Computed values

We ran DFT (r2SCAN) on YbC6 (P63/mmc) and found that its Fermi-level density of states g(EF) in the presence of SOC is 0.30 per eV per atom. When PbFe₂PaO₈ (I4̄m2, tetragonal) is calculated with r2SCAN+U, the Fermi-level density of states g(EF) in the presence of SOC is 0.31 per eV per atom.